| Compound | Space group | System | Theory | Remark | Result |
|---|---|---|---|---|---|
| Ba2PtAu | Amm2 | - | r²SCAN | - | net moment 0.00 μB per atom |
| Lu2V2O7 | C2/m | - | HSE | - | calculated band gap 1.18 eV |
| MoAl4 | Cm | neutral missing Mo atom, Mo-rich regime | r²SCAN | - | defect formation energy 2.56 eV |
| (101) BiTa3O9 surface | Pnma | - | r²SCAN | - | ionization potential 5.46 eV |
| AgSbS | Pnma | - | r2SCAN+rVV10 | - | calculated band gap 0.26 eV |
| Y7Mn8SiTe8O48 | P1 | - | r2SCAN+U | - | density 5.43 g/cm³; energy above competing phases 53 meV/atom |
| NbW | Cmmm | - | RPBE | +2.92 eV on another face | adsorption energy of C less that of O by RPBE 2.63 eV |
| BiCu2O4 | I41/a | - | r2SCAN+U | - | density 8.18 g/cm³; energy above competing phases 20 meV/atom |
| (51-1) Ta6Nb5 surface | C2/m | - | r²SCAN | on (51−1), with the saddle 0.54 eV below the gas | barrier to splitting gaseous H2O in r2SCAN 0.00 eV |
| Ir4BeAl3 | P4/mmm | - | r²SCAN | - | volume 12.8 Å³ per atom |
| (11-20) Cu5Si surface | P-62m | - | r²SCAN | - | surface energy 1.34 J/m² |
| TiNbGa | P63/mmc | (11-20) surface, slab: large | RPBE | - | adsorption energy of F by RPBE -2.003 eV |
| Mg5SeS4 | I4/mmm | - | HSE | - | calculated band gap 3.51 eV |
| Cu7FeSn4Se4S8 | P1 | - | r²SCAN | - | largest atomic moment 3.29 μB; magnetisation 0.00 T; lead of parallel spins over the best other order -28 meV per magnetic atom |
| scheelite SrWO4 | - | - | a search for hops corrected in HSE06 (with a learned potential, which alone relaxed some or all structures) | - | migration barrier for interstitial H along the easiest path, by HSE06 0.269 eV |
| Nd3NSe3 | Pnma | - | r2SCAN+D4 | - | energy of formation -2.12 eV per atom |
| (21-30) CaRh3B2 surface | P6/mmm | - | r²SCAN | - | surface energy 2.11 J/m² |
| LuAg2 | I4/mmm | - | r2SCAN+rVV10 | - | elongation of the equilibrium shape 1.11; flatness of the equilibrium shape 1; share of the equilibrium shape on its main form of face 25 %; mean surface energy of the equilibrium shape 1.541 J/m²; formation energy of a 5 nm particle -0.077 eV per atom; sphericity of the equilibrium shape 0.95 |
| HfZn3 | Pm-3m | - | r²SCAN | - | energy of formation -0.22 eV per atom |
| Hf2NbC3 | P-3m1 | - | r²SCAN | - | shear modulus 208 GPa; Young's modulus 496 GPa |
| Mn2Ni | Pnma | - | r²SCAN | - | net moment 0.00 μB per atom |
| (100) Sr3Rh2Sb2 surface | Pbcm | - | r2SCAN+rVV10 | - | work function 2.76 eV |
| Rb7O3F | Cmcm | - | r²SCAN | - | bulk modulus 25 GPa |
| Hf3Co2Au3 | P4/mmm | - | r²SCAN | - | density 14.95 g/cm³; energy above competing phases 123 meV/atom; cohesive energy 5.22 eV/atom; states at Fermi level 0.50 per eV per atom |
| antiperovskite Ca3SnO | - | - | HSE | - | calculated least direct gap 0.35 eV |
| Bi3FeNb12O36 | P1 | (10-1) surface | r²SCAN | - | surface energy 0.88 J/m² |
| NdPd3Si2 | Imma | - | r²SCAN | - | energy of formation -0.83 eV per atom |
| Zr4NiN2 | Cmcm | - | r²SCAN | - | energy of formation -1.31 eV per atom |
| Zr36Pb12O11N | P2/m | spin polarisation off | r²SCAN | - | density 8.83 g/cm³; cohesive energy 5.81 eV/atom; states at Fermi level 0.69 per eV per atom |
| NaSr3RuO6 | R-3c | - | r²SCAN | - | largest atomic moment 1.58 μB; magnetisation 0.00 T; lead of parallel spins over the best other order -22 meV per magnetic atom |
| Mg7InV8O16 | P-1 | - | HSE | - | largest atomic moment 2.20 μB; magnetisation 0.00 T; lead of parallel spins over the best other order -249 meV per magnetic atom |
| NbTe3 | Cmcm | - | vdW-DF-cx | - | density 7.68 g/cm³; energy above competing phases -7 meV/atom; states at Fermi level 0.46 per eV per atom |